First-principles data

1. elementary step NH2* → NH* + H* on NH-precovered Ru(0001) (5.9 NH/nm²), surface cell area 1.02 nm²: optB88-vdW//rev-vdW-DF2 (remark: not checked against measurements; the layer rearranges into a lower form than its reference) reaction energy E_rxn, non-interacting separate adsorbates -0.28 eV
2. amorphous 1:3:6 indium-gallium-zinc oxide, O atom (bonded to 2 In and 2 Zn; 3.97 Å from the defect) at an O vacancy (charge 0; the missing O was bonded to 1 Ga and 3 Zn; nearest metals Zn at 1.5 Å, Ga at 1.5 Å, Zn at 2.0 Å, Zn at 2.3 Å and Zn at 3.4 Å): DFT (r2SCAN) (remark: not checked against measurements; a learned potential made the glass; with the core hole its sign may differ) O 1s XPS binding energy shift (initial-state approximation) referenced to the mean of all O sites in the defect-free film -0.12 eV, O 1s binding energy shift without final-state effects, relative to the same atom in the absence of the defect -0.04 eV
3. monoclinic (P21/c) HfO2 with Se on 6.25% of the anion sites, no applied stress or strain, modeled with a Hf32O60Se4 cell: r2SCAN+rVV10 mean Hf charge state from Bader partitioning, positive for electron loss 2.68 e, mean O charge state from Bader partitioning, positive for electron loss -1.36 e, mean Se charge state from Bader partitioning, positive for electron loss -1.12 e
4. amorphous In-Ga-Zn oxide (In:Ga:Zn = 2:1:3), O atom (bonded to 2 In and 1 Zn; 2.67 Å from the defect) at interstitial H (charge -1; as a hydroxyl; nearest metals In at 2.5 Å, Zn at 2.7 Å, In at 2.8 Å, In at 2.8 Å and In at 3.1 Å): DFT (r2SCAN) (remark: such values missed their lab check; a learned potential made the glass; it may ionize in a larger cell; metals trap two of the electrons, and in HSE06 such forms are almost never as stable as charge +1; includes a lasting rearrangement of the glass) ¹⁷O NMR quadrupolar coupling parameter C_Q 5.31 MHz, η (EFG) 0.73
5. chd adsorbed on Si-terminated hexagonal MoSi2(10-11), chd: 1,3-cyclohexadiene: detailed balance with unit sticking on optB88-vdW//rev-vdW-DF2 (remark: the same calculation in rev-vdW-DF2 missed its lab check on binding energies) log10(kd/s⁻¹) for desorption at 200 °C 3.0, log10(kd/s⁻¹) for desorption at 300 °C 5.6, log10(kd/s⁻¹) for desorption at 400 °C 7.3
6. reaction Rh(acac)(CO)2* → Rh(acac)(CO)* + CO* on Rh(211), acac: acetylacetonate: rev-vdW-DF2 (remark: this method puts whole depositions too far uphill) reaction energy E_rxn, non-interacting separate adsorbates -0.26 eV
7. the gas-phase dissociative electron attachment e⁻ + SiEt2 → SiEt + C2H5⁻: CCSD(T)//ωB97X-D3(BJ) (remark: not checked against measurements) thermochemical threshold Eth(0 K) 3.21 eV
8. the transition state of the gas-phase abstraction Ru(C6H6)(chd) + H → Ru(cyclo[CH2CHCHCHCHCH])(C6H6) + H2, doublet path; chd: 1,3-cyclohexadiene: ωB97X-D3(BJ) imag. freq. (abs. value) 1202 1/cm, Σq_Hirshfeld (atoms of reactant 1) 0.05 e, total spin population on the atoms of the first reactant 0.54
9. amorphous 5:1:3 indium-gallium-zinc oxide, O atom (bonded to 3 In and 1 Zn at 1.99 to 2.54 Å), melt-quench model no. 4, without defects: LAK on r2SCAN geometries (remark: such values missed their lab check; a learned potential made the glass; the sign means little, as η is near 1) ¹⁷O NMR quadrupolar coupling parameter C_Q -2.56 MHz
10. initially bare TiN(100), after replacing 8.4 N per nm² by 2 O each, reaction N(surface) + O2(g) → 2 O(surface) + 1/2 N2(g), 0.71 nm² cell: r2SCAN+rVV10 (remark: not checked against measurements; a rebuilt layer, which a real surface needn't reach) ΔEr averaged over coverage from 0 to this value -6.33 eV
11. MoF2⁻ formation by electron attachment to gas-phase MoF3 with loss of a neutral fluorine atom: PBE0-D3(BJ)//ωB97X-D3(BJ) (remark: not checked against measurements; a ground state's spin is unsure) thermochemical threshold Eth(0 K) 3.94 eV
12. Si at the coincidence interface of Rh(111) with Ti-terminated TiN(111), one solute atom per 1.00 nm², matched at 16:13 surface cells, rotated by 13.9°, TiN strained by -0.4% and -0.4%: DFT (r2SCAN) (remark: not checked against measurements; an idealized interface, with no sites tried inside the TiN; the conductor would break within itself first) solute free-surface segregation energy, TiN fracture surface vs bulk Rh substitutional site (negative if favourable) 1.05 eV